First-principles data

CaB₂Se₄ [Cccm, orthorhombic], in the CaB₂S₄ lattice
functional: PBEsol
computed lowest direct bandgap: 1.011 eV

B4BiAsSb2 [Amm2], -0.8% biaxial strain in the (001) plane
functional: HSE06
computed lowest direct bandgap: 1.127 eV
median energy of optical transitions: 5.624 eV
total energy per atom referenced to zero strain: 1.633 meV/atom
average in-plane normal stress (+ tensile, − compressive): -1.888 GPa

C₁₂H₂₈NiP₂Se₄ [P2₁/c, monoclinic], at p = 4.5 GPa
functional: DD-RSH-CAM
computed lowest direct bandgap: 5.276 eV

HgS [P42/mnm]
functional: HSE06
computed lowest direct bandgap: 0.531 eV
measured: HgS (hexagonal, P3121): band gap 2.0 eV (300 K)

SrLuAgSSe₂ [Cmcm, orthorhombic]
functional: r2SCAN
computed lowest direct bandgap: 2.207 eV

ScOI [Pmmn, orthorhombic]
functional: HSE06+D3(BJ)
computed lowest direct bandgap: 3.420 eV
mh* (harmonic average over directions): 0.848 m_e

C5FeSe5 [C2/c]
functional: evGW0@r2SCAN
computed lowest direct bandgap: 3.033 eV

Zn₄AlGaO₇ [P6₃/mmc, hexagonal], +3% biaxial strain parallel to (0001)
functional: HSE06
computed lowest direct bandgap: 3.012 eV